Calculations on TiMnNiAl (F4̄3m, No. 216) with LDA yield a DOS within ~0.2 eV of EF of 0.457 states/eV per atom and an average vF of 1.642 10⁵ m/s.
With r²SCAN+SOC, we obtain for ordered Ti₀.₂Zr₀.₈ (I4/m, No. 87) an E_form of 0.08 eV/atom.